Calculated properties

Calculations on Y2Sc3SiTe5 in C2/m, #12 with HSE06 (remark: doubtful: it includes the strain energy of another functional's geometry) yield an energy of mixing ΔE_mix (reference states: Sc5SiTe5 and Y5SiTe5, both in space group C2/m) of 21.37 meV atom⁻¹. Calculations on Y4ScSiTe5 in C2/m with rev-vdW-DF2 (remark: doubtful: it includes the strain energy of another functional's geometry) yield an energy of mixing ΔE_mix (reference states: Sc5SiTe5 and Y5SiTe5, both in space group C2/m) of 21.61 meV atom⁻¹.